| crystal | case | theory | remark | shortest nonbonded distance from adsorbate F to surface Zr [Å] | largest change in F-F bond length on adsorption [Å] |
|---|---|---|---|---|---|
| adsorbed F2 on a fluorinated monoclinic ZrO2 (-111) surface carrying 18.0 F atoms per nm² | molecularly adsorbed at 0.75 per nm² | r²SCAN+rVV10 | the surface is metastable, as it has a lower form; at best metastable, as a reacted form is lower in r2SCAN+rVV10 | 3.22 | 0.004 |